DFT results

* Mn4FeGe (space group No. 65): r2SCAN, from the optical spectrum plasma frequency of the conduction electrons 2.82 eV
* Bi4AsTe7 (space group No. 164): r2SCAN, from the optical spectrum plasma frequency of the conduction electrons 1.98 eV
* CuAl2-type iron distannide: r2SCAN, from the optical spectrum plasma frequency of the conduction electrons 2.81 eV
* Ta2Te (space group No. 129): r2SCAN+rVV10, from the optical spectrum plasma frequency of the conduction electrons 2.38 eV
* CrB-type LaGa (space group Cmcm): r2SCAN, from the optical spectrum plasma frequency of the conduction electrons 2.37 eV
* ErCo2Si2 (space group No. 139): r2SCAN, from the optical spectrum plasma frequency of the conduction electrons 4.11 eV
* Chevrel-phase Mo3S4: r2SCAN, from the optical spectrum plasma frequency of the conduction electrons 1.67 eV
* barium nickelate (space group No. 221): r2SCAN, from the optical spectrum plasma frequency of the conduction electrons 3.85 eV